Calculated properties

crystal	space group	system	theory	remark	result
a-In–Ga–Zn–O with cation ratio In:Ga:Zn = 1:4:1	-	Ga atom (bonded to 4 O at 1.80 to 1.88 Å), undefected host, quenched structure no. 3	HSE06 on r2SCAN geometries	such values missed their lab check; a learned potential made the glass	⁷¹Ga quadrupole coupling constant (C_Q) -13.6 MHz
a-In–Ga–Zn–O with cation ratio In:Ga:Zn = 2:1:3	-	Ga atom (neighbours O at 1.82, 1.86 and 1.90 Å; H at 1.55 Å; nearest metal Zn at 3.04 Å; 1.55 Å from the defect) at an O vacancy with one H 2.2 Å away (charge -1; as H on metal; the missing O was bonded to 1 Ga and 2 Zn; the metals nearest to the vacant site are In at 1.6 Å, In at 1.8 Å, Ga at 2.5 Å, Zn at 2.6 Å and Zn at 3.2 Å)	HSE06 on r2SCAN geometries	such values missed their lab check; a learned potential made the glass; the structure isn't a minimum in HSE06; metals trap two of the electrons, and in HSE06 such forms are almost never as stable as charge +1; includes a lasting rearrangement of the glass	⁷¹Ga quadrupole coupling constant (C_Q) -17.1 MHz; quadrupolar asymmetry 0.63
gas-phase protolysis RuCp2 + CH3CH2OH → Ru(CH3CH2O)Cp + CpH	-	-	transition-state theory with Eckart tunneling on PW6B95-D3(BJ)//ωB97X-D3(BJ)	the same calculation in ωB97M-V missed its lab check on rates	log10 of the high-pressure-limit rate constant (cm³ molecule⁻¹ s⁻¹) at 100 °C -43.2; log10 of the high-pressure-limit rate constant (cm³ molecule⁻¹ s⁻¹) at 200 °C -36.9; log10 of the high-pressure-limit rate constant (cm³ molecule⁻¹ s⁻¹) at 300 °C -32.8; log10 of the high-pressure-limit rate constant (cm³ molecule⁻¹ s⁻¹) at 400 °C -30.0
gas-phase dissociative electron attachment e⁻ + NbCl4(NHtBu) → NbCl3(NHtBu)⁻ + Cl	-	-	r2SCAN-D4//ωB97X-D3(BJ)	not checked against measurements	thermochemical threshold at 0 K 1.57 eV
the reaction AlCl* → Al* + Cl* on Al/Rh-terminated RhAl(110) precovered with 8.9 O per nm²	-	1.01 nm² cell	optB88-vdW//rev-vdW-DF2	the same calculation in rev-vdW-DF2 missed its lab check on clean surfaces' barriers; the surface itself rearranges; the layer rearranges into a higher form than its reference, and a lower one may exist; the saddle has no imaginary mode on a rigid slab; may include a further rebuilding of the surface	Ea from the adsorbed reactant 1.50 eV
MoBr4* dissociation into MoBr3* and Br* on the Si-terminated (112) surface of tetragonal MoSi2 with 5.6 preadsorbed I atoms per nm²	-	lateral cell area: 1.24 nm²	r2SCAN+rVV10//rev-vdW-DF2	the same calculation in rev-vdW-DF2 missed its lab check on clean surfaces' barriers; the surface itself rearranges; the layer rearranges into a higher form than its reference, and a lower one may exist; the search may have missed a lower arrangement of the layer	Ea from the adsorbed reactant 1.14 eV; energy of the activated complex relative to the reactant in the gas phase 0.92 eV; change in apparent activation energy relative to the clean surface, both measured from the gas phase 3.90 eV
gas-phase reaction Ru(cymene) + C6H5OH → RuH(OC6H5)(cymene)	-	second reactant: a molecular model of a phenolic hydroxyl; surface modeled: an oxidised carbon mask, or a resist; cymene: p-cymene	PW6B95-D3(BJ)//ωB97X-D3(BJ) (ωB97X-V for some structures)	not checked against measurements; another of the model's groups binds in the highest saddle, which may lie too low	activation enthalpy ΔH‡ at 298 K for the triplet pathway from isolated reactants -2.7 kJ/mol
Ta on Ru's site in amorphous Ru46W28N26	-	mean over sites	RPBE on r2SCAN geometries	not checked against measurements; a learned potential made the glass; only 1 site gave a value; sites were chosen for an easy hop of the host's atom	binding energy to a neighboring Ru vacancy (positive = attractive) 0.21 eV; Ea(vacancy hop) − Ea(Ru self-hop), from barrier difference minus vacancy binding -1.04 eV
a-ZrF4	-	reaction Zr* + 4 F* + 2 NH3(g) → Zr vacancy + ZrF4(NH3)2(g) at a top Zr atom (originally bonded to 6 F), A = 1.39 nm² per surface cell	ωB97M-V//r2SCAN+rVV10	not checked against measurements; one site of one small amorphous model	overall reaction energy, normalised to the number of atoms removed 1.07 eV
amorphous SiO2 with a surface OH density of 4.1 nm⁻²	-	reaction O-H* + O-La(C5H5)2* → (O)2La(C5H5)* + CpH (later ligand exchange; following O-H* + LaCp3 → O-La(C5H5)2* + CpH; the grafted La is bonded to one O and two OH of the surface), lateral cell size 1.45 nm²	HSE06-D3(BJ)//r2SCAN+rVV10	r2SCAN+rVV10 missed its lab check on barriers; a higher saddle may lie on the way; one patch of a glass that a learned potential made	activation energy 0.89 eV; reverse barrier height measured from the adsorbed product state 0.87 eV; effective activation barrier E_eff (maximum height of any state above any preceding state, desorption included) 0.89 eV
adsorbate-free Pt(111)	-	Si atom (in C3H9Si; bonded to 3 C, and to Pt of the surface) of reacted SiHMe3 (split into C3H9Si (on Pt) and H (on Pt)), surface coverage 0.94 nm⁻²	PBEsol ΔSCF on r2SCAN+rVV10 geometries	not checked against measurements; other products may be lower	core-level Si 2p3/2 binding-energy shift (relative to Si bonded to H and 3 C in gaseous SiHMe3, after adding the adsorbate-free surface's work function) -0.99 eV
InGaZnO4 (amorphous)	-	reaction In-O + HBr → In-Br + H-O of one molecule with one In-O bond, for one 2.19 Å bond chosen for a low-energy transition state, attacked In bonded to 6 O, leaving O bonded to 1 Zn and 3 In at 93°, 98° and 128° to that bond	PBE0-D3(BJ) on r2SCAN+rVV10 geometries	a learned potential made the glass	computed Γ-point band gap of the cell before the molecule is introduced 3.34 eV
O2 adsorbed on Ru(10-15) precovered with 1.2 dmpd per nm²	-	1.69 nm² cell, dmpd: 2,4-dimethylpentadienyl	rev-vdW-DF2	an adsorbed state may be short-lived; it may split as it lands	Bader charge on the adsorbate (net) -0.86 e; work function shift upon adsorption 0.22 eV; highest unscaled harmonic adsorbate frequency ω_max 606 cm-1
gallium arsenide	-	pair made of an arsenic antisite on the gallium site and beryllium substituting for gallium, charge 0, spin 1/2, about Cs symmetry, nucleus: Ga with 4 As at 2.45 to 2.46 Å, 6.13 Å from the atom with the most spin	DFT-HSE06	-	Voronoi spin population of the atom 0.007 electrons; integrated s spin density inside the atomic PAW sphere 0.003 electrons; PAW-sphere p spin population of the atom 0.003 electrons
cleavage of the Si–N bond of the silicon nitride cluster model SiF3-N(SiH3)2 by HF in aqueous solution	-	1 further explicit water, etchant at 1 mol/L, associative path	ωB97M-V/SMD//B3LYP-D4	this method missed its lab check	ΔG(separated reactants → reactant complex) at 25 °C 26.7 kJ/mol; Gibbs free energy of the first transition state (Si-F bond formation and H transfer) relative to the separated reactants at 25 °C 35.7 kJ/mol; free-energy difference at 25 °C (first intermediate, an adduct, minus separated reactants) 28.3 kJ/mol; TS2 free energy referenced to the free reactants (H-transfer step, T = 25 °C) 59.8 kJ/mol; ΔG(separated reactants → adduct Int2) at 25 °C -4.4 kJ/mol; free energy of the Si–O bond-forming transition state TS3 relative to the isolated reactants at 25 °C 7.4 kJ/mol
the aqueous cleavage of the Si-Ge bond of SiF3-Ge(SiH3)3 (a cluster model of SiGe) by F⁻	-	3 further explicit waters, etchant at 1 mol/L, associative path	ωB97M-V/SMD//B3LYP-D4	this method missed its lab check; in ωB97M-V/SMD it lies below a neighboring minimum, so is no barrier from that side	free energy of the H-transfer transition state TS4 relative to the isolated reactants at 25 °C -17.9 kJ/mol
rutile (titanium dioxide)	-	ruthenium substituting for titanium, charge +2, spin 1, about C2 symmetry, nucleus: Ti with 6 O at 1.89 to 2.13 Å, 3.66 Å from the atom with the most spin, mean of 2 alike	DFT-HSE06	-	Voronoi spin population of the atom 0.007 electrons; integrated s spin density inside the atomic PAW sphere 0.001 electrons; PAW-sphere p spin population of the atom 0.001 electrons; d-orbital spin population in the atom's PAW sphere 0.005 electrons
layered hexagonal (held flat) AlN with B on 4.17% of the cation sites and Y on 4.17% of the cation sites	-	stress-free, one quasi-random Al44B2Y2N48 cell	HSE06 on r2SCAN+rVV10 geometries	not checked against measurements	VBM position with the wurtzite VBM as zero, anion-aligned 1.34 eV; ΔEc relative to wurtzite (anion-aligned) -0.02 eV
an extra N atom in amorphous Ru72B28	-	mean over cells, without zero-point energy	PBEsol on rescaled r2SCAN geometries	not checked against measurements; a most stable site has a host atom moved to another place, and a lower one may have been missed; an unconverged hop may be higher; for H in metallic glasses such barriers are mostly above the measured ones; a learned potential made the glass	Ea for diffusion 1.62 eV
4H-silicon carbide	P6_3mc	pair made of magnesium substituting for silicon and vanadium substituting for silicon, 4H polytype, charge 0, spin 1/2, on the hexagonal site of Si and the quasi-cubic site of Si, about C1 symmetry, nucleus: Si with 4 C at 1.85 to 1.89 Å, 1.85 Å from the atom with the most spin, the lower in isotropic coupling's size of 2 such	DFT-HSE06	-	Voronoi spin population of the atom 0.001 electrons; integrated s spin density inside the atomic PAW sphere -0.003 electrons; PAW-sphere p spin population of the atom -0.006 electrons; d-orbital spin population in the atom's PAW sphere 0.008 electrons
reaction NbH3Cp2* → NbH2Cp2* + H* on Si-terminated NbSi2(10-12) precovered with 4.9 I per nm²	-	lateral cell area: 2.05 nm²	harmonic transition-state theory on optB88-vdW//rev-vdW-DF2	the same calculation in rev-vdW-DF2 missed its lab check on clean surfaces' barriers; the surface itself rearranges; any barrier to entering the layer is left out; may be too fast, as any rise to the separated fragments isn't counted	base-10 logarithm of the reaction probability per incident gas molecule at 300 °C, if not blocked by the layer -0.3
near-interfacial V_O defect containing 2 added H atoms, a-HfO2 on a-InGaZnO4	-	in the amorphous InGaZnO4, 2.0 Å away from interface 2	DFT-HSE06	one site in one model; the passivant doesn't stay bonded at the defect	total spin moment in charge state +3 1 μ_B; peak single-atom spin from Hirshfeld population analysis, on In, in the +3 charge state 0.37 μ_B
pristine (100) face of ZrN	-	ordered monolayer of the carboxylic acid C7H6O2 (R-COOH → RCOO* + ½ H2, R = phenyl)	r2SCAN+rVV10 on rev-vdW-DF2 geometries	not checked against measurements; a small difference, which magnifies errors	incremental reaction energy per added molecule (3.18 → 3.82 nm⁻², negative if exothermic) -4.0 eV; incremental reaction energy per added molecule (3.82 → 4.77 nm⁻², negative if exothermic) -3.9 eV
pristine (100) face of MgO	-	ordered monolayer of the sulfonic acid C18H38O3S (R-SO3H → RSO3* + H*, R = octadecyl, H* on a surface anion), 4.55 molecules/nm², 2 per cell	rev-vdW-DF2	this kind of calculation missed its lab check; such changes were mostly too negative	work function change upon coating (vacuum level shift, no band bending) 1.28 eV
reorganized form of the bare monoclinic ZrO2 (001) facet after removal of 0.9 O/nm² and addition of 2 Cl in place of each	-	A = 1.07 nm² per surface cell	r2SCAN+rVV10	-	broken back-bond count per simulation cell 0
monoclinic hafnium oxide	P2_1/c	pair made of aluminum substituting for hafnium and niobium substituting for hafnium, charge -1, spin 1/2, about C1 symmetry, nucleus: O with 1 Al at 2.10 Å, 2 Hf at 2.15 to 2.35 Å and 1 Nb at 2.24 Å, 2.24 Å from the atom with the most spin	r2SCAN on HSE06 geometries	the sign means little, as η is near 1	electric quadrupole interaction constant eQV_zz/h of O-17 1.49 MHz
a shorted capacitor of polar (Pca21) Hf0.5Zr0.5O2 (001) between Si-ended CoSi2(001) electrodes	-	8 cation planes thick, ordered alloy, fluorite-type CoSi2 strained to fit the film, abrupt single-domain model, polarization counted from cubic fluorite, with 1/2 O added and 1/2 H added for each outermost cation at its top interface, polarized toward the top interface, planes counted from the interface that the polarization points away from	r2SCAN+rVV10	not checked against measurements; the electrode is strained by up to 5.1%; an electrode reconstructed	Fermi-level density of states of cation layer 1 0.062 per eV per cation; Fermi-level density of states of cation layer 2 0.0080 per eV per cation; Fermi-level density of states of cation layer 3 0.00030 per eV per cation; Fermi-level density of states of cation layer 4 7.3e-05 per eV per cation; Fermi-level density of states of cation layer 5 0.00028 per eV per cation; Fermi-level density of states of cation layer 6 0.0021 per eV per cation
a-In–Ga–Zn–O with cation ratio In:Ga:Zn = 3:1:1	-	O atom (bonded to 2 In and 2 Zn; 2.22 Å from the defect) at interstitial H (charge -1; as H on metal; nearest metals Zn at 1.7 Å, In at 1.8 Å, Zn at 2.8 Å, Ga at 3.1 Å and In at 3.2 Å)	HSE06 on r2SCAN geometries	such values missed their lab check; a learned potential made the glass; usually not the lowest form at this charge	nuclear quadrupole coupling constant C_Q of ¹⁷O 3.08 MHz
Si(100)-2×1 with the dangling bond of every dimer atom saturated by one F	-	etch step (*Si)2(*SiF)Si• + SF4(g) → (*Si)2(*SiF)SiF + SF3(g) (the dangling bond taking F from SF4), 1.18 nm² slab model	r2SCAN+rVV10	a structure isn't fully relaxed	zero-point energy correction to the reaction energy from separated reactants to separated products -0.04 eV
gas-phase dissociative ionization e⁻ + SbCl2(OtBu) → SbCl(OtBu)⁺ + Cl + 2 e⁻	-	-	PBE0-D3(BJ)//ωB97X-D3(BJ)	not checked against measurements	thermochemical threshold at 0 K 10.86 eV
polar orthorhombic (Pca21) ZrO2 with La on 6.25% of the cation sites and compensating vacancies on 1.56% of the O sites	-	(111) film at +1% biaxial strain, one quasi-random Zr30La2O63 cell, lowest unconstrained path found for polarization reversal in 32 formula units	DFT (LDA)	not checked against measurements	energy barrier for polarization reversal 33.9 meV per formula unit
titanium disilicide	Cmcm	palladium substituting for titanium, chemical potentials bounded by the elemental phases or spontaneous vacancy formation, competing compounds not considered	RPBE on r2SCAN geometries	not checked against measurements	defect formation energy of dissolved Pd, Ti-rich chemical potentials, bulk Pd reference 2.18 eV; defect formation energy of dissolved Pd, Si-rich chemical potentials, bulk Pd reference 0.81 eV